Computed values

With PET-OMAD-S+D3(BJ) (machine-learned potential), we obtain for tetragonal MgCdHg2Se4 in I-42m, No. 121 (+0.8% uniaxial strain parallel to [100]) (remark: without LO-TO splitting) a top zone-centre optical mode of 289 cm⁻¹.
With PBEsol, we obtain for NbRhCo4 in F-43m (remark: without LO-TO splitting) a top zone-centre optical mode of 382 cm⁻¹.
With rev-vdW-DF2, we obtain for rhombohedral PbSnSSe in R3m, No. 160 (under an applied pressure of 2 GPa) (remark: without LO-TO splitting) a top zone-centre optical mode of 227 cm⁻¹.
Calculations on orthorhombic TaPt2Cu in Pmmm, No. 47 with MACE-MPA-0 (machine-learned potential) (remark: without LO-TO splitting) yield a top zone-centre optical mode of 178 cm⁻¹.
Calculations on triclinic Cd4Zn2Se2Te3S in P1, No. 1 ((100)-plane biaxial strain: +2%, cell clamped out of plane) with MACE-MPA-0 (machine-learned potential) (remark: without LO-TO splitting) yield a top zone-centre optical mode of 236 cm⁻¹.
Calculations on trigonal Zn5Hg3S8 in P3m1, No. 156 with PET-OMat-S (machine-learned potential) (remark: without LO-TO splitting) yield a top zone-centre optical mode of 320 cm⁻¹.
With PBEsol, we obtain for Cu3Au-type VPt3 (+3% uniaxial strain parallel to [001]) (remark: without LO-TO splitting) a top zone-centre optical mode of 185 cm⁻¹.
With PET-OMat-S (machine-learned potential), we obtain for NbAu3 in P4/mmm (remark: without LO-TO splitting) a top zone-centre optical mode of 194 cm⁻¹.
Calculations on CoSn2 in I4/mcm (-1.2% uniaxial strain along [100]) with HSE06 (remark: without LO-TO splitting) yield a top zone-centre optical mode of 237 cm⁻¹.
With PET-MAD-S 1.6 (machine-learned potential), we obtain for monoclinic LuMoO4I in C2/m, No. 12 (remark: without LO-TO splitting) a top zone-centre optical mode of 919 cm⁻¹.
Calculations on Sr2CdH6 in Fm-3m with r²SCAN+D3(BJ) (remark: without LO-TO splitting) yield a top zone-centre optical mode of 1325 cm⁻¹.
With PBEsol, we obtain for ScRuPtSn in I-4m2 (remark: without LO-TO splitting) a top zone-centre optical mode of 264 cm⁻¹.
Calculations on monoclinic In2Ga2AsP2Sb in P2, No. 3 (under an applied pressure of 1.5 GPa) with r2SCAN (remark: without LO-TO splitting) yield a top zone-centre optical mode of 323 cm⁻¹.
Calculations on RuCo5 in Cmmm with PBEsol (remark: without LO-TO splitting) yield a top zone-centre optical mode of 262 cm⁻¹.
Calculations on monoclinic Sb3AlNAs3 in Cm, No. 8 ((001)-plane biaxial strain: +3%, cell clamped out of plane) with r2SCAN (remark: doubtful: it relaxed to a cell whose proportions differ from the given one's by over 8%; without LO-TO splitting) yield a top zone-centre optical mode of 687 cm⁻¹.
With PBEsol, we obtain for tetragonal CaCu2SiSe4 in I-42m, No. 121 (remark: without LO-TO splitting) a top zone-centre optical mode of 408 cm⁻¹.